DFT results

Tl2BiSbS4 (C2/m)
functional: DFT-PBEsol
smallest first-neighbour distance of sulfur: 2.760 Å
largest S–ligand distance in the first coordination shell: 3.126 Å

monoclinic ZrPtS₄ (zirconium platinum sulfide) (P2/m)
functional: PBE+D3(BJ)
smallest first-neighbour distance of sulfur: 2.420 Å
largest S–ligand distance in the first coordination shell: 2.555 Å

monoclinic HgZn₃S₃Te (Cm)
functional: DFT-PBEsol
smallest first-neighbour distance of sulfur: 2.350 Å
largest S–ligand distance in the first coordination shell: 2.540 Å

monoclinic WTi₃S₃Se₅ (Pm)
functional: PBE+D3(BJ)
smallest first-neighbour distance of sulfur: 2.397 Å
largest S–ligand distance in the first coordination shell: 2.452 Å

SnMoS4 (Cm)
functional: PBE+D3(BJ)
smallest first-neighbour distance of sulfur: 2.376 Å
largest S–ligand distance in the first coordination shell: 2.662 Å

InAuS3 (Cc)
functional: DFT-PBEsol
smallest first-neighbour distance of sulfur: 2.345 Å
largest S–ligand distance in the first coordination shell: 2.634 Å

monoclinic ordered ZnS₀.₈₇₅Se₀.₁₂₅ (Pm)
functional: DFT-PBE
smallest first-neighbour distance of sulfur: 2.340 Å
largest S–ligand distance in the first coordination shell: 2.380 Å

monoclinic Sb₄Se₂STe₃ (Cm)
functional: DFT-PBEsol
smallest first-neighbour distance of sulfur: 2.621 Å
largest S–ligand distance in the first coordination shell: 2.621 Å

monoclinic BiS₂ (bismuth sulfide) (C2/m)
functional: DFT-PBEsol
smallest first-neighbour distance of sulfur: 2.054 Å
largest S–ligand distance in the first coordination shell: 2.817 Å

monoclinic Pb₂Sn₄S₃Se₃ (Pm)
functional: DFT-PBE
smallest first-neighbour distance of sulfur: 2.807 Å
largest S–ligand distance in the first coordination shell: 3.197 Å

monoclinic Sr₃Nb₂S₇ (strontium niobium sulfide) (C2/m)
functional: DFT-PBEsol
smallest first-neighbour distance of sulfur: 2.380 Å
largest S–ligand distance in the first coordination shell: 2.463 Å

monoclinic Tl₄Ga₄SSe₇ (Pm)
functional: rev-vdW-DF2
smallest first-neighbour distance of sulfur: 2.612 Å
largest S–ligand distance in the first coordination shell: 2.612 Å

monoclinic KCrAs₂S₇ (C2)
functional: DFT-PBEsol
smallest first-neighbour distance of sulfur: 2.163 Å
largest S–ligand distance in the first coordination shell: 2.386 Å

monoclinic Hf₂ZrTiS₈ (hafnium zirconium titanium sulfide) (P2/m)
functional: PBE+D3(BJ)
smallest first-neighbour distance of sulfur: 2.445 Å
largest S–ligand distance in the first coordination shell: 2.545 Å

SnPtS4 (P2/m)
functional: PBE+D3(BJ)
smallest first-neighbour distance of sulfur: 2.403 Å
largest S–ligand distance in the first coordination shell: 2.579 Å